| formula | symmetry | functional | theoretical band gap [eV] |
|---|---|---|---|
| ordered Sc₂S₀.₅Te₂.₅ | C2/m, monoclinic | HSE06 | 0.0 |